{"formula": "iridium oxide (IrO2)", "sg": "P42/mnm, no. 136", "case": "S trapped at a vacancy of Ir, nearest neighbors of S: 3 O", "xc": "r²SCAN", "remark": "not checked against measurements", "Eb of interstitial S to the vacancy (no ZPE, Eb > 0 for attraction) [eV]": 5.26, "interstitial S–vacancy binding energy including zero-point energy (positive = attractive) [eV]": 5.28}
{"formula": "vanadium disilicide (VSi2)", "sg": "P6222, no. 180", "case": "S trapped at a vacancy of Si, S coordinated by 5 V and 7 Si", "xc": "r2SCAN+rVV10 on rescaled r2SCAN geometries", "remark": "not checked against measurements", "Eb of interstitial S to the vacancy (no ZPE, Eb > 0 for attraction) [eV]": 6.91, "vacancy trap binding energy for the sulfur interstitial (attraction positive, r2SCAN ZPVE included) [eV]": 6.92}
{"formula": "Co", "sg": "Fm-3m", "case": "S trapped at a vacancy, ferromagnetic, S next to 12 Co", "xc": "PBEsol on rescaled RPBE geometries", "remark": "not checked against measurements; it has a very soft mode at the vacancy, so its vibrations are rough", "Eb(S–vacancy) for interstitial S (positive = attractive, incl. RPBE ZPE) [eV]": 3.36}
{"formula": "WC", "sg": "P-6m2", "case": "S trapped at a vacancy of C, S next to 6 W and 8 C", "xc": "r²SCAN", "remark": "not checked against measurements", "Eb of interstitial S to the vacancy (no ZPE, Eb > 0 for attraction) [eV]": 7.68, "interstitial S–vacancy binding energy including zero-point energy (positive = attractive) [eV]": 7.67}